1. pristine α-Al2O3(0001), reaction AlCl3* + TMEDA(g) → AlCl3(TMEDA)* (TMEDA = tetramethylethylenediamine) at a top Al atom (originally bonded to 3 O), 1.37 nm² surface cell: RPBE//r2SCAN+rVV10 (remark: not checked against measurements; a state may be metastable) energy change on ligand uptake 1.72 eV
2. tetragonal (P42/nmc) Hf0.75Zr0.25O2 with Sc on 12.5% of the cation sites and compensating vacancies on 3.12% of the O sites, stress-free, one quasi-random Hf21Zr7Sc4O62 cell: LDA (remark: not checked against measurements) shortest edge length of the pseudo-cubic unit cell 5.005 Å, middle pseudocubic lattice parameter 5.006 Å, long-axis lattice parameter of the pseudocubic cell 5.053 Å
3. Cu (Fm-3m), adsorbed P* on the (111) facet, P adsorbed at the A-type step (close-packed, square microfacet) of unreconstructed (557), terrace width 12.4 Å, 7.6 Å of step per P, coordinated to 2 Cu at the step foot, 2 at the step edge and 1 on the terrace: PBEsol height relative to the unrelaxed step edge -0.28 Å, lateral distance from the unrelaxed step edge (positive towards the lower terrace) 1.89 Å, shortest phosphorus-copper distance 2.28 Å
4. NbSi2 (P6222), C interstitial, P_CH4 = P_H2 = 1 bar, solid solution only, compounds not considered: RPBE on rescaled r2SCAN geometries (remark: not checked against measurements) log10 of the carbon solubility (atoms per host atom) at 100 °C -46.7, log10 of the carbon solubility (atoms per host atom) at 400 °C -23.7, log10 of the carbon solubility (atoms per host atom) at 800 °C -12.7
5. CH3N(CH2)NH adsorbate on Pt(111): rev-vdW-DF2 (remark: this method missed its lab check) ΔE_form with CH4, NH3 and H2 gases as the energy reference 2.57 eV
6. H/Ge(001)-(2×1), H-covered everywhere but the reaction site, reaction F* + H* → HF(g) (recombinative desorption) at facing atoms of two dimer rows (Ge-F and Sn-H), 2.56 nm² surface cell: r2SCAN+rVV10 (remark: this method missed its lab check on barriers; a state with two lone dangling bonds may have a lower, spin-polarized form) activation barrier 1.84 eV, reverse activation barrier measured from the adsorbed final state 0.40 eV, effective energy barrier including the desorption step (largest climb from any state to any later state) 1.84 eV
7. gaseous Zn(NEt2)2, name: bis(diethylamido)zinc: G0W0@ωB97X-D3(BJ)//ωB97X-D3(BJ) (remark: not checked against measurements) binding energy of occupied level 20, counted from the highest, with levels of like energy grouped 19.5 eV, binding energy of occupied level 21, counted from the highest, with levels of like energy grouped 20.0 eV, binding energy of occupied level 22, counted from the highest, with levels of like energy grouped 22.8 eV, binding energy of occupied level 23, counted from the highest, with levels of like energy grouped 24.3 eV, binding energy of occupied level 24, counted from the highest, with levels of like energy grouped 27.0 eV
8. WOCl4* → WOCl3* + Cl* on W-precovered, Si-terminated tetragonal WSi2(112) (18.5 W/nm²), surface cell area 1.24 nm²: optB88-vdW//rev-vdW-DF2 (remark: the same calculation in rev-vdW-DF2 missed its lab check on clean surfaces' barriers; the layer is metastable; further bonds break past the saddle) transition-state energy relative to the gas-phase reactant -7.19 eV